Relaxed structures from a DFT study of these cases:
- Si on Ga's site with added H near the interface of Si3N4 on the polar faces of GaN
- Si on Ga's site near the interface of Si3N4 on the polar faces of GaN

They can include metastable forms and reference structures, such as a clean host or a free molecule. Learned potentials proposed many of the starting structures, and made any amorphous part.

A periodic cell (Ga74H22N146Si51, charge +1, net moment 1 μB), relaxed in r2SCAN:
293
Lattice="11.4786 0 0 -0.4415 11.4701 0 -0.2932 -0.2245 23.9293" pbc="T T T"
H 7.258 10.282 0.013
N 10.162 1.22 0.435
N 0.033 6.618 0.538
N 9.184 4.393 0.679
N 1.691 0.42 0.832
N 6.996 1.953 0.791
N 3.842 2.702 0.835
N 0.764 3.556 0.832
N 6.134 4.968 0.761
N 2.174 8.843 0.821
N 10.543 9.622 0.774
N 4.306 11.079 0.773
N 3.063 5.761 0.859
N 8.308 7.341 0.923
N 5.269 8.064 0.888
N 7.423 10.39 1.002
Ga 8.741 2.486 1.244
Ga 0.407 1.666 1.348
Ga 10.138 7.827 1.34
Ga 9.237 10.959 1.306
Ga 6.534 0.259 1.437
Ga 3.378 0.889 1.447
Ga 5.695 3.158 1.403
Ga 10.951 4.861 1.412
Ga 4.756 6.248 1.411
Ga 1.79 7.015 1.352
Ga 0.848 10.169 1.373
Ga 2.586 4.072 1.46
Ga 7.848 5.546 1.455
Ga 7.002 8.601 1.55
Ga 3.923 9.325 1.483
N 0.363 1.724 3.327
N 8.804 2.488 3.264
N 10.972 4.812 3.333
N 1.703 7.072 3.34
N 10.113 7.828 3.304
N 9.228 10.921 3.287
N 6.543 0.179 3.393
N 3.484 0.931 3.397
N 5.662 3.244 3.365
N 2.578 3.986 3.405
N 7.882 5.529 3.376
N 4.824 6.3 3.384
N 3.92 9.347 3.404
N 0.826 10.105 3.35
N 7.01 8.596 3.455
Ga 7.02 1.978 3.949
Ga 1.691 0.434 3.97
Ga 10.1 1.219 3.979
Ga 3.91 2.716 4.019
Ga 0.81 3.491 3.987
Ga 9.218 4.249 3.976
Ga 6.11 5.011 4.015
Ga 3.033 5.79 3.974
Ga -0.039 6.58 3.996
Ga 8.355 7.315 4
Ga 2.133 8.842 4.006
Ga 10.54 9.631 3.956
Ga 7.465 10.41 3.995
Ga 4.354 11.141 4.045
Ga 5.239 8.067 4.05
N 1.702 0.439 5.946
N 10.104 1.201 5.946
N 7.019 1.966 5.925
N 0.819 3.488 5.949
N 9.226 4.253 5.935
N 3.034 5.785 5.945
N -0.047 6.551 5.946
N 8.347 7.318 5.945
N 10.543 9.624 5.919
N 3.915 2.722 5.973
N 6.128 5.011 5.963
N 5.244 8.077 5.991
N 2.148 8.849 5.96
N 7.467 10.392 5.953
N 4.357 11.14 5.992
Ga 10.116 7.844 6.545
Ga 6.574 0.188 6.59
Ga 3.46 0.944 6.609
Ga 0.391 1.707 6.608
Ga 8.774 2.465 6.577
Ga 5.686 3.22 6.585
Ga 2.589 4.001 6.585
Ga 10.992 4.763 6.579
Ga 7.896 5.53 6.558
Ga 4.796 6.28 6.587
Ga 1.724 7.063 6.581
Ga 7.021 8.607 6.57
Ga 3.911 9.353 6.6
Ga 0.829 10.131 6.587
Ga 9.23 10.889 6.593
N 8.775 2.464 8.534
N 5.683 3.216 8.543
N 2.592 3.996 8.548
N 7.898 5.544 8.515
N 4.801 6.27 8.541
N 1.721 7.064 8.542
N 10.123 7.846 8.488
N 7.029 8.604 8.533
N 3.916 9.337 8.546
N 6.57 0.173 8.556
N 3.462 0.942 8.571
N 0.403 1.701 8.585
N 11.005 4.764 8.55
N 0.846 10.122 8.558
N 9.246 10.871 8.56
Ga 9.217 4.257 9.121
Ga 6.136 4.997 9.143
Ga -0.049 6.572 9.101
Ga 8.366 7.334 9.083
Ga 5.256 8.063 9.125
Ga 10.104 1.191 9.197
Ga 7.009 1.955 9.188
Ga 3.91 2.726 9.203
Ga 0.852 3.481 9.223
Ga 3.028 5.773 9.18
Ga 2.158 8.842 9.202
Ga 10.579 9.608 9.19
Ga 7.474 10.39 9.197
Ga 4.343 11.125 9.171
Ga 1.718 0.416 9.258
N 10.082 1.2 11.131
N 9.208 4.301 11.056
N 6.165 4.99 11.103
N 3.004 5.786 11.132
N -0.141 6.658 11.094
N 8.515 7.392 11.066
N 5.301 8.027 11.066
N 4.302 11.082 11.113
N 1.71 0.383 11.248
N 7.004 1.951 11.16
N 3.902 2.739 11.162
N 0.841 3.515 11.222
N 2.189 8.807 11.166
N 10.634 9.435 11.178
N 7.467 10.399 11.163
Ga 10.965 4.812 11.637
Si 10.133 7.837 11.59
Ga 6.505 0.148 11.741
Ga 8.788 2.506 11.722
Ga 7.901 5.589 11.687
Ga 4.808 6.246 11.693
Ga 7.041 8.611 11.684
Ga 3.973 9.271 11.728
Ga 0.353 1.677 11.849
Ga 5.676 3.205 11.768
Ga 1.701 7.048 11.791
Ga 3.492 0.938 11.85
Ga 2.612 4.029 11.915
Ga 0.94 10.061 11.98
Ga 9.223 10.928 11.967
H 3.73 1.124 13.442
H 0.254 1.575 13.391
N 10.032 7.829 13.472
N 6.07 0.038 13.569
N 8.917 2.958 13.574
N 10.802 5.198 13.572
N 8.139 5.8 13.601
N 5.005 6.104 13.592
N 6.964 8.267 13.561
N 1.434 7.114 13.718
N 4.061 8.694 13.732
N 5.54 3.156 13.835
N 2.93 4.281 13.789
H 10.23 8.802 13.752
H -0.019 4.515 14.016
N 1.527 9.782 13.955
N 8.928 0.102 14.102
H 6.511 3.377 14.084
Si 9.154 4.564 14.089
Si 8.326 7.408 14.137
H 4.276 9.634 14.106
Si 5.473 7.612 14.187
Si 4.536 4.651 14.343
Si -0.125 6.748 14.271
H 0.424 2.656 14.442
Si 2.4 8.344 14.481
Si 5.51 1.358 14.582
H 9.25 11.051 14.561
Si 6.893 11.26 14.689
Si 8.759 1.759 14.793
N 0.528 3.41 15.132
Si 0.881 10.6 15.246
N 7.144 1.461 15.337
Si 2.162 3.894 15.256
N 1.482 0.806 15.503
N 10.656 10.617 15.677
N 3.352 2.721 15.833
N 9.209 4.35 15.752
N 8.499 7.92 15.794
N 4.596 0.432 15.913
N 5.704 7.645 15.895
N 6.533 10.183 15.929
N 10.066 1.854 15.957
N -0.394 6.801 15.982
N 4.69 4.82 16.074
Si 10.611 3.461 16.185
N 2.809 8.033 16.156
Si -0.143 0.791 16.284
Si 2.981 1.166 16.289
H 9.046 5.127 16.378
N 1.938 5.256 16.375
Si 7.031 8.616 16.426
Si 9.802 7.597 16.891
Si 4.379 7.915 16.9
N 1.293 10.023 16.884
Si 5.228 10.86 16.935
Si 4.517 3.329 16.978
H 6.384 2.047 17.051
Si 3.433 5.387 17.191
Si 0.498 5.743 17.157
Si -0.356 10.19 17.304
N 4.238 9.554 17.543
N 11.074 4.218 17.614
Si 2.505 9.154 17.606
N 5.664 2.345 17.72
H 6.804 6.031 17.817
N 2.55 1.357 17.928
N 10.302 8.908 17.934
N -0.155 0.302 18.001
N 9.384 6.432 18.056
N 4.056 6.686 18.09
N 7.1 8.758 18.136
N 6.838 0.112 18.169
N 3.468 3.996 18.183
H 2.004 0.62 18.348
H 8.745 2.133 18.648
N 0.595 6.749 18.571
Si 7.916 5.98 18.78
Si 2.652 2.729 18.939
Si 7.364 10.357 18.874
Si 5.901 1.268 19.149
N 9.644 2.198 19.12
Si 10.058 3.877 19.06
N 8.352 4.418 19.323
N 2.093 8.84 19.331
Si 10.357 0.675 19.424
Si 10.555 6.507 19.356
N 8.971 10.663 19.497
Si 10.099 9.289 19.645
Si 6.498 8.115 19.708
Si 4.271 6.265 19.819
N 4.964 -0.074 19.942
Si 1.595 7.261 19.941
N 1.279 3.022 19.966
N 3.801 2.296 20.115
N 10.922 4.979 20.069
N 5.419 4.891 20.154
N 7.493 6.848 20.231
N 2.554 5.852 20.261
N 9.886 7.758 20.302
N 4.889 7.912 20.257
N 6.632 9.742 20.304
N 6.394 2.466 20.362
Si 7.11 4.029 20.43
N 2.133 0.31 20.504
Si 1.117 4.647 20.614
N -0.038 9.879 20.595
Si 1.71 10.056 20.584
Si 3.766 0.733 20.791
Si 4.889 3.359 20.752
Si 4.772 9.727 20.795
N 10.983 0.922 21.133
Si 1.122 1.588 21.056
H -0.397 10.693 21.112
Si 8.686 7.358 21.464
H 0.153 8.224 21.516
N 0.693 7.359 21.553
N 3.13 9.864 21.67
Si 7.253 10.085 21.907
N 8.357 0.275 22.139
N 7.361 4.293 22.166
N 0.768 4.822 22.319
N 8.198 8.736 22.306
N 4.514 3.627 22.41
N 9.541 6.018 22.357
N 5.524 10.136 22.392
H 7.556 0.814 22.492
N 4.074 0.928 22.466
Si 9.797 1.248 22.498
N 1.673 2.292 22.535
N 10.119 3.024 22.513
H 5.493 6.109 22.561
Si -0.169 6.229 22.647
Si 8.966 4.385 22.832
Si 5.785 4.712 22.942
Si 3.427 2.395 23.044
Si 0.379 3.342 23.041
Si 4.048 10.816 22.953
H 1.941 8.618 23.728
H 10.18 9.382 23.682
H 7.959 7.262 23.84
H 5.014 7.89 23.797

A periodic cell (Ga74H22N146Si51, charge +1, net moment 1 μB), relaxed in r2SCAN:
293
Lattice="11.4786 0 0 -0.4415 11.4701 0 -0.2932 -0.2245 23.9293" pbc="T T T"
H 7.26 10.28 0.014
N 10.163 1.222 0.437
N 0.034 6.62 0.537
N 9.184 4.394 0.679
N 1.692 0.422 0.833
N 6.997 1.955 0.793
N 3.842 2.704 0.836
N 0.765 3.558 0.832
N 6.135 4.969 0.761
N 2.175 8.844 0.82
N 10.545 9.624 0.774
N 4.306 11.081 0.775
N 3.064 5.763 0.858
N 8.309 7.342 0.923
N 5.27 8.066 0.889
N 7.424 10.391 1.003
Ga 8.742 2.488 1.245
Ga 0.409 1.668 1.348
Ga 10.139 7.829 1.339
Ga 9.238 10.961 1.305
Ga 6.535 0.26 1.436
Ga 3.379 0.891 1.448
Ga 5.696 3.16 1.403
Ga 10.951 4.863 1.412
Ga 4.758 6.25 1.411
Ga 1.791 7.017 1.351
Ga 0.85 10.17 1.373
Ga 2.587 4.074 1.461
Ga 7.849 5.547 1.455
Ga 3.924 9.326 1.484
Ga 7.004 8.602 1.55
N 0.366 1.727 3.328
N 8.806 2.49 3.265
N 10.975 4.814 3.333
N 1.706 7.074 3.339
N 10.116 7.829 3.303
N 0.829 10.107 3.35
N 9.231 10.923 3.286
N 6.544 0.18 3.393
N 3.486 0.933 3.398
N 5.664 3.246 3.366
N 2.58 3.988 3.405
N 7.884 5.531 3.377
N 4.826 6.301 3.385
N 3.922 9.348 3.405
N 7.012 8.598 3.456
Ga 7.022 1.979 3.948
Ga 1.694 0.436 3.971
Ga 10.103 1.22 3.978
Ga 3.912 2.718 4.02
Ga 0.812 3.493 3.988
Ga 9.221 4.251 3.976
Ga 6.113 5.013 4.016
Ga 3.035 5.792 3.974
Ga -0.036 6.582 3.996
Ga 8.358 7.317 4
Ga 2.135 8.844 4.008
Ga 10.543 9.633 3.955
Ga 7.468 10.412 3.995
Ga 4.356 11.142 4.046
Ga 5.241 8.069 4.051
N 1.706 0.44 5.946
N 10.109 1.202 5.946
N 7.022 1.967 5.923
N 0.824 3.49 5.95
N 9.23 4.255 5.936
N 3.037 5.788 5.946
N -0.042 6.553 5.944
N 8.351 7.32 5.945
N 10.547 9.626 5.917
N 3.917 2.723 5.975
N 6.132 5.013 5.966
N 5.246 8.078 5.991
N 2.151 8.851 5.962
N 7.471 10.394 5.952
N 4.359 11.141 5.994
Ga 10.121 7.847 6.543
Ga 6.578 0.188 6.588
Ga 3.462 0.944 6.611
Ga 0.396 1.709 6.608
Ga 8.778 2.466 6.572
Ga 5.689 3.22 6.583
Ga 2.593 4.004 6.587
Ga 10.998 4.767 6.579
Ga 7.901 5.533 6.558
Ga 4.799 6.283 6.587
Ga 1.727 7.066 6.585
Ga 7.024 8.609 6.567
Ga 3.912 9.354 6.602
Ga 0.831 10.133 6.591
Ga 9.236 10.889 6.593
N 8.778 2.463 8.529
N 5.686 3.214 8.543
N 11.013 4.769 8.55
N 7.905 5.546 8.52
N 4.805 6.272 8.543
N 1.726 7.066 8.546
N 10.13 7.85 8.482
N 7.031 8.607 8.529
N 3.918 9.336 8.549
N 6.574 0.172 8.554
N 3.466 0.942 8.574
N 0.411 1.704 8.585
N 2.599 4.001 8.552
N 0.848 10.125 8.562
N 9.252 10.872 8.558
Ga 9.23 4.252 9.108
Ga 6.139 4.995 9.13
Ga -0.047 6.581 9.114
Ga 8.377 7.345 9.076
Ga 5.261 8.065 9.125
Ga 10.112 1.192 9.19
Ga 7.014 1.952 9.184
Ga 3.912 2.726 9.203
Ga 0.858 3.485 9.223
Ga 3.033 5.779 9.187
Ga 2.158 8.845 9.209
Ga 10.582 9.604 9.203
Ga 7.481 10.392 9.194
Ga 4.347 11.124 9.169
Ga 1.722 0.415 9.265
N 10.091 1.206 11.122
N 9.225 4.293 11.053
N 6.179 4.984 11.099
N 3.02 5.795 11.146
N -0.138 6.667 11.093
N 8.515 7.395 11.057
N 5.303 8.025 11.07
N 4.308 11.079 11.113
N 7.009 1.943 11.158
N 3.906 2.74 11.166
N 0.85 3.522 11.223
N 2.184 8.813 11.171
N 10.624 9.436 11.182
N 7.482 10.396 11.159
N 1.716 0.384 11.262
Ga 10.98 4.826 11.633
Ga 7.93 5.599 11.584
Ga 6.516 0.135 11.739
Ga 8.793 2.494 11.714
Ga 4.826 6.242 11.694
Si 10.131 7.841 11.67
Ga 7.045 8.613 11.676
Ga 3.967 9.268 11.727
Ga 3.5 0.934 11.845
Ga 5.682 3.195 11.763
Ga 1.695 7.053 11.798
Ga 0.358 1.682 11.85
Ga 2.617 4.035 11.915
Ga 0.92 10.056 12.004
Ga 9.257 10.915 11.954
H 0.244 1.603 13.392
N 9.997 7.739 13.428
H 3.793 1.137 13.451
N 6.065 -0.003 13.561
N 8.888 2.939 13.576
N 10.76 5.187 13.567
N 8.073 5.787 13.63
N 5.114 6.063 13.605
N 6.975 8.259 13.558
N 1.403 7.112 13.717
N 4.053 8.656 13.731
N 5.536 3.14 13.829
N 2.933 4.301 13.791
H 7.095 5.593 13.89
H -0.064 4.507 14.018
N 1.546 9.792 13.962
N 8.926 0.078 14.116
H 6.511 3.313 14.095
Si 9.175 4.523 14.092
Si 8.422 7.538 14.119
H 4.261 9.598 14.107
Si -0.199 6.81 14.233
Si 5.481 7.618 14.195
H 0.42 2.661 14.445
Si 4.537 4.629 14.352
Si 2.375 8.331 14.484
Si 5.475 1.318 14.558
H 9.252 11.015 14.559
Si 6.887 11.24 14.688
Si 8.747 1.729 14.798
N 0.519 3.419 15.132
Si 0.865 10.597 15.244
N 7.123 1.442 15.319
Si 2.153 3.905 15.258
N 1.471 0.809 15.497
N 10.648 10.626 15.691
N 3.34 2.722 15.828
N 9.191 4.349 15.755
N 8.498 7.938 15.803
N 4.579 0.42 15.907
N 5.702 7.639 15.9
N 6.518 10.173 15.932
N 10.056 1.857 15.956
N -0.409 6.808 15.97
N 4.694 4.812 16.078
Si 10.604 3.46 16.191
N 2.802 8.03 16.159
Si -0.15 0.793 16.287
Si 2.968 1.164 16.284
H 9.064 5.148 16.365
N 1.939 5.26 16.378
Si 7.027 8.613 16.436
Si 9.806 7.612 16.891
Si 4.371 7.913 16.902
N 1.29 10.03 16.886
Si 5.218 10.856 16.935
H 6.37 2.03 17.039
Si 4.508 3.319 16.977
Si 0.491 5.759 17.14
Si 3.432 5.382 17.196
Si -0.358 10.2 17.311
N 4.232 9.549 17.547
N 11.066 4.227 17.61
Si 2.497 9.155 17.605
N 5.656 2.333 17.713
H 6.799 6.036 17.821
N 2.548 1.357 17.926
N 10.306 8.916 17.943
N -0.156 0.313 18.009
N 9.379 6.442 18.053
N 4.058 6.682 18.091
N 7.097 8.757 18.142
N 6.833 0.108 18.168
N 3.466 3.99 18.183
H 2.007 0.617 18.348
N 0.591 6.754 18.564
H 8.728 2.141 18.679
Si 7.915 5.987 18.78
Si 2.647 2.726 18.94
Si 7.361 10.357 18.876
Si 5.898 1.266 19.147
N 9.641 2.205 19.123
Si 10.055 3.884 19.058
N 8.348 4.424 19.321
N 2.088 8.842 19.332
Si 10.353 0.68 19.427
Si 10.553 6.513 19.352
N 8.967 10.668 19.501
Si 6.494 8.116 19.714
Si 10.098 9.293 19.651
Si 4.268 6.266 19.821
N 4.961 -0.073 19.943
Si 1.59 7.262 19.937
N 1.274 3.022 19.964
N 3.795 2.296 20.118
N 10.92 4.985 20.066
N 5.415 4.892 20.155
N 7.49 6.849 20.235
N 2.55 5.852 20.256
N 9.884 7.761 20.303
N 4.885 7.913 20.26
N 6.629 9.744 20.307
N 6.391 2.469 20.355
Si 7.107 4.032 20.428
N 2.13 0.311 20.505
Si 1.113 4.649 20.611
N -0.041 9.881 20.603
Si 1.707 10.056 20.586
Si 3.763 0.734 20.793
Si 4.886 3.359 20.75
Si 4.769 9.728 20.798
N 10.98 0.924 21.137
Si 1.12 1.589 21.057
H -0.398 10.695 21.12
Si 8.685 7.36 21.465
H 0.153 8.225 21.515
N 0.692 7.359 21.551
N 3.128 9.865 21.672
Si 7.251 10.087 21.91
N 8.355 0.277 22.143
N 7.36 4.293 22.165
N 0.766 4.823 22.317
N 8.197 8.737 22.308
N 4.515 3.627 22.409
N 9.54 6.019 22.358
N 5.522 10.137 22.395
H 7.556 0.815 22.502
N 4.072 0.929 22.467
Si 9.796 1.249 22.5
N 1.673 2.294 22.535
N 10.119 3.026 22.514
H 5.493 6.109 22.561
Si -0.17 6.23 22.645
Si 8.966 4.386 22.832
Si 5.785 4.712 22.941
Si 3.427 2.396 23.044
Si 0.378 3.344 23.04
Si 4.046 10.817 22.955
H 1.944 8.62 23.727
H 10.182 9.384 23.682
H 7.96 7.264 23.841
H 5.015 7.892 23.798

A periodic cell (Ga74H22N146Si51, charge +1, net moment 1 μB), relaxed in r2SCAN:
293
Lattice="11.4786 0 0 -0.4415 11.4701 0 -0.2932 -0.2245 23.9293" pbc="T T T"
H 7.252 10.287 0.012
N 10.161 1.222 0.436
N 0.033 6.62 0.536
N 9.183 4.394 0.678
N 1.69 0.422 0.832
N 6.995 1.956 0.789
N 3.842 2.705 0.834
N 0.764 3.557 0.832
N 6.133 4.97 0.758
N 2.173 8.845 0.821
N 10.543 9.625 0.773
N 4.306 11.082 0.773
N 3.062 5.764 0.857
N 8.306 7.343 0.921
N 5.268 8.067 0.887
N 7.421 10.393 1.001
Ga 8.739 2.489 1.246
Ga 0.407 1.668 1.349
Ga 10.137 7.829 1.338
Ga 9.236 10.961 1.305
Ga 6.534 0.263 1.438
Ga 3.377 0.891 1.447
Ga 5.695 3.161 1.403
Ga 10.95 4.863 1.411
Ga 4.755 6.251 1.411
Ga 1.789 7.018 1.352
Ga 0.847 10.171 1.373
Ga 2.586 4.075 1.46
Ga 7.847 5.548 1.453
Ga 7.001 8.604 1.548
Ga 3.922 9.328 1.484
N 0.362 1.729 3.327
N 8.802 2.493 3.264
N 10.971 4.817 3.331
N 1.702 7.076 3.34
N 10.112 7.831 3.302
N 0.825 10.109 3.349
N 9.226 10.925 3.285
N 6.541 0.184 3.393
N 3.483 0.936 3.397
N 5.661 3.248 3.364
N 2.576 3.99 3.404
N 7.879 5.534 3.374
N 4.822 6.304 3.384
N 3.919 9.351 3.405
N 7.008 8.601 3.453
Ga 1.69 0.439 3.97
Ga 10.098 1.224 3.978
Ga 7.019 1.983 3.951
Ga 3.909 2.721 4.019
Ga 0.808 3.496 3.987
Ga 9.216 4.254 3.975
Ga 6.109 5.015 4.016
Ga 3.031 5.795 3.975
Ga -0.041 6.585 3.996
Ga 8.353 7.32 3.999
Ga 2.131 8.847 4.006
Ga 10.538 9.635 3.954
Ga 7.463 10.414 3.995
Ga 4.353 11.145 4.045
Ga 5.239 8.072 4.051
N 1.7 0.445 5.944
N 10.101 1.208 5.944
N 7.016 1.973 5.925
N 0.817 3.496 5.947
N 9.223 4.26 5.934
N 3.032 5.792 5.948
N -0.049 6.558 5.945
N 8.344 7.324 5.941
N 10.539 9.629 5.916
N 3.913 2.728 5.973
N 6.126 5.017 5.964
N 5.243 8.083 5.991
N 2.145 8.855 5.961
N 7.465 10.398 5.952
N 4.355 11.146 5.993
Ga 10.111 7.849 6.543
Ga 6.574 0.194 6.591
Ga 3.457 0.95 6.609
Ga 0.388 1.714 6.605
Ga 8.772 2.474 6.576
Ga 5.684 3.227 6.587
Ga 2.586 4.006 6.583
Ga 10.988 4.771 6.579
Ga 7.894 5.538 6.561
Ga 4.796 6.287 6.587
Ga 1.72 7.07 6.583
Ga 7.021 8.612 6.572
Ga 3.909 9.359 6.598
Ga 0.823 10.137 6.585
Ga 9.228 10.895 6.592
N 8.771 2.475 8.531
N 5.678 3.224 8.547
N 2.589 4.002 8.547
N 11 4.774 8.55
N 7.895 5.553 8.517
N 4.801 6.279 8.543
N 1.717 7.073 8.55
N 10.117 7.852 8.481
N 7.028 8.612 8.534
N 3.914 9.345 8.546
N 6.57 0.18 8.556
N 3.459 0.949 8.571
N 0.401 1.712 8.58
N 0.835 10.131 8.556
N 9.243 10.88 8.556
Ga 9.213 4.267 9.126
Ga 6.138 5.005 9.147
Ga -0.063 6.583 9.104
Ga 8.367 7.341 9.1
Ga 5.257 8.073 9.125
Ga 10.101 1.201 9.189
Ga 7.008 1.963 9.188
Ga 3.906 2.732 9.203
Ga 0.845 3.491 9.22
Ga 3.03 5.778 9.168
Ga 2.152 8.861 9.191
Ga 10.567 9.607 9.195
Ga 7.475 10.397 9.2
Ga 4.343 11.134 9.167
Ga 1.711 0.423 9.255
N 10.081 1.218 11.12
N 9.206 4.313 11.061
N 6.162 4.998 11.108
N 3.005 5.792 11.131
N -0.142 6.674 11.095
N 8.509 7.397 11.071
N 5.297 8.041 11.068
N 4.304 11.093 11.108
N 1.702 0.389 11.243
N 7.001 1.959 11.16
N 3.896 2.745 11.169
N 0.838 3.527 11.219
N 2.176 8.839 11.169
N 10.604 9.438 11.172
N 7.478 10.407 11.166
Ga 10.96 4.825 11.647
Ga 6.511 0.153 11.736
Ga 8.788 2.516 11.719
Ga 7.901 5.603 11.711
Ga 4.813 6.259 11.69
Ga 1.69 7.073 11.687
Si 10.118 7.844 11.677
Ga 7.049 8.618 11.687
Ga 3.971 9.288 11.722
Ga 3.483 0.936 11.846
Ga 0.348 1.687 11.844
Ga 5.674 3.214 11.765
Ga 2.606 4.028 11.903
Ga 0.877 10.072 11.977
Ga 9.25 10.935 11.956
H 3.702 1.105 13.435
H 0.262 1.605 13.387
N 10.038 7.76 13.44
N 6.069 0.031 13.564
N 8.923 2.944 13.575
N 10.82 5.169 13.589
N 8.105 5.783 13.629
N 4.979 6.125 13.596
N 6.994 8.267 13.561
N 1.504 7.023 13.739
N 4.089 8.715 13.736
N 5.52 3.162 13.839
N 2.884 4.365 13.808
H 1.985 6.11 13.918
H -0.02 4.482 14.036
N 1.478 9.697 13.967
N 8.939 0.075 14.093
H 6.49 3.398 14.085
Si 9.139 4.554 14.093
Si 8.405 7.429 14.108
H 4.318 9.661 14.093
Si 5.511 7.617 14.188
Si -0.248 6.788 14.251
Si 4.532 4.668 14.351
H 0.428 2.634 14.459
Si 2.457 8.38 14.506
Si 5.53 1.351 14.586
H 9.254 11.008 14.551
Si 6.901 11.24 14.678
Si 8.774 1.736 14.784
N 0.533 3.375 15.163
Si 0.851 10.556 15.25
N 7.157 1.447 15.327
Si 2.155 3.872 15.283
N 1.493 0.766 15.487
N 10.644 10.614 15.702
N 3.353 2.709 15.816
N 9.207 4.336 15.757
N 8.508 7.915 15.795
N 4.605 0.426 15.907
N 5.716 7.639 15.897
N 6.536 10.175 15.926
N 10.066 1.838 15.962
N -0.396 6.807 15.978
N 4.682 4.819 16.077
Si 10.603 3.447 16.196
N 2.828 8.02 16.158
Si -0.135 0.782 16.286
Si 2.984 1.147 16.274
H 9.04 5.119 16.376
N 1.934 5.259 16.371
Si 7.05 8.607 16.421
Si 9.8 7.606 16.892
Si 4.398 7.912 16.908
N 1.288 9.996 16.89
Si 5.238 10.855 16.932
Si 4.513 3.323 16.972
H 6.389 2.049 17.05
Si 3.43 5.386 17.197
Si 0.486 5.745 17.152
Si -0.357 10.189 17.321
N 4.241 9.551 17.542
N 11.073 4.217 17.616
Si 2.51 9.148 17.617
N 5.662 2.343 17.714
H 6.808 6.031 17.818
N 2.552 1.352 17.914
N 10.304 8.906 17.95
N -0.14 0.306 18.013
N 9.389 6.434 18.058
N 4.059 6.683 18.093
N 7.104 8.759 18.135
N 6.84 0.111 18.168
N 3.459 3.987 18.173
H 2.006 0.615 18.334
N 0.598 6.748 18.568
H 8.739 2.134 18.671
Si 7.921 5.981 18.779
Si 2.65 2.719 18.935
Si 7.368 10.356 18.874
Si 5.9 1.266 19.147
N 9.648 2.199 19.123
Si 10.06 3.879 19.062
N 8.354 4.418 19.324
N 2.098 8.836 19.338
Si 10.361 0.676 19.428
Si 10.558 6.509 19.357
N 8.974 10.666 19.501
Si 6.503 8.115 19.708
Si 10.1 9.288 19.655
Si 4.274 6.264 19.824
N 4.965 -0.078 19.941
Si 1.596 7.256 19.942
N 1.282 3.016 19.965
N 3.806 2.29 20.105
N 10.926 4.981 20.07
N 5.419 4.888 20.15
N 7.495 6.847 20.231
N 2.558 5.848 20.259
N 9.89 7.757 20.309
N 4.893 7.912 20.258
N 6.635 9.743 20.304
N 6.396 2.465 20.357
Si 7.112 4.028 20.429
N 2.135 0.308 20.502
Si 1.119 4.643 20.614
N -0.035 9.876 20.605
Si 1.712 10.054 20.589
Si 4.89 3.356 20.748
Si 3.768 0.73 20.79
Si 4.776 9.726 20.797
N 10.986 0.92 21.138
Si 1.124 1.585 21.058
H -0.392 10.693 21.12
Si 8.687 7.355 21.466
H 0.16 8.222 21.517
N 0.698 7.355 21.553
N 3.133 9.864 21.673
Si 7.255 10.084 21.908
N 8.359 0.274 22.141
N 7.361 4.292 22.165
N 0.77 4.819 22.318
N 8.199 8.734 22.307
N 4.514 3.626 22.405
N 9.542 6.015 22.357
N 5.526 10.136 22.393
H 7.559 0.811 22.498
N 4.076 0.929 22.464
Si 9.799 1.247 22.501
N 1.675 2.291 22.535
N 10.12 3.023 22.513
H 5.491 6.108 22.556
Si -0.168 6.226 22.646
Si 8.966 4.383 22.832
Si 5.784 4.711 22.94
Si 3.428 2.395 23.043
Si 0.379 3.341 23.041
Si 4.05 10.817 22.954
H 1.941 8.621 23.728
H 10.18 9.385 23.681
H 7.957 7.268 23.839
H 5.011 7.893 23.796
